GGA-PBEsol gives Au2Zn3Ga3 (space group No. 155) a lowest zone-center optical phonon frequency (negative if imaginary) of 54.76 cm⁻¹.